First-principles data

According to r²SCAN, a Ga atom (bonded to 5 O; 3.48 Å from the defect) at an O vacancy holding one H (charge +1; as H on metal; the missing O was bonded to 2 Ga and 1 Zn; nearest metals Ga at 2.0 Å, Ga at 2.0 Å, Zn at 2.6 Å, Ga at 3.1 Å and Ga at 3.3 Å) in amorphous oxide of Ga and Zn in the atomic ratio 5:1 (remark: not checked against measurements; a learned potential made the glass; without the cell's charged background, about 0.2 eV higher per unit of positive charge; with the core hole its sign may differ) has a Ga 1s binding energy shift in the initial-state approximation, relative to the Ga mean in the pristine film of 0.15 eV and a Ga 1s binding energy shift in the initial-state approximation, relative to the same atom without the defect of -0.02 eV.

At the r²SCAN level, a Ga atom (neighbours O at 1.81, 1.83 and 1.86 Å; H at 1.61 Å; nearest metal Ga at 2.82 Å; 1.61 Å from the defect) at an O vacancy holding two H (charge 0; as two H on metals; the missing O was bonded to 2 Ga and 1 Zn; nearest metals Zn at 1.7 Å, Ga at 1.9 Å, Ga at 2.1 Å, Ga at 3.1 Å and Zn at 3.3 Å) in a-InGaZnO (In:Ga:Zn = 1:2:1) (remark: not checked against measurements; a learned potential made the glass; with the core hole its sign may differ) shows a Ga 1s binding energy shift in the initial-state approximation, relative to the Ga mean in the pristine film of 0.06 eV and a Ga 1s binding energy shift in the initial-state approximation, relative to the same atom without the defect of 0.06 eV.